First-principles data

r2SCAN run on Mg2HfTaN4 in #10 finished: avg. NN distance at the Hf site (6 neighbors) = 2.197 angstrom
r2SCAN+rVV10 run on Hf4Se7S in #8 finished: avg. NN distance at the Hf site (6 neighbors) = 2.653 angstrom
r2SCAN run on HfSi3O8 in #12 finished: avg. NN distance at the Hf site (6 neighbors) = 2.039 angstrom